Simulation summary

rock-salt CaSe / PET-OMAD-S (machine-learned potential) / volume: 25.3 Å³ per atom
tetragonal C2 Hf1 Si1 in P4̄m2 / DFT-PBEsol (remark: without LO-TO splitting) / ω_max(Γ): 748 cm-1